HSE06 hybrid DFT predicts that the point defect Ru_Co (site 6 of 8) in Co₄Ni₂Cu (space group P3m1) (12.5% Ru) has a density of electronic states g(E) within roughly 0.4 eV on either side of the Fermi level of 0.418 states/eV per atom, a spin polarization near EF of -35.81 % and a highest spin magnetic moment among all atomic sites of 2.103 μB.
HISS predicts that the point defect V_N× (next to 4 Hf and 2 Nb) in HfNbN₂ (space group Pbcm) (32-atom cell) has a density of electronic states g(E) within roughly 0.4 eV on either side of the Fermi level of 0.228 states/eV per atom.
DFT (PBEsol) predicts that InAg6Ga (space group P4/mmm) has a density of electronic states g(E) within roughly 0.4 eV on either side of the Fermi level of 0.303 states/eV per atom.
HISS predicts that Sc₃CoCu₂ (space group P4/mmm) has a density of electronic states g(E) within roughly 0.4 eV on either side of the Fermi level of 0.449 states/eV per atom, a spin polarization near EF of 11.42 % and a highest spin magnetic moment among all atomic sites of 1.545 μB.